Simulation summary

With HISS, we obtain for the ZrAuIn(11-20) surface in P63mc, no. 186 (6.9 Å thick film) a work function of 4.6 eV.